First-principles data

YScSi2O7 (C2) | PBEsol | smallest first-neighbour distance of scandium 2.100 angstrom | longest center-to-vertex distance in the Sc coordination polyhedron 2.140 angstrom
N₅Sc₃Y₂ (C2/m) | PBE | smallest first-neighbour distance of scandium 2.259 angstrom | longest center-to-vertex distance in the Sc coordination polyhedron 2.351 angstrom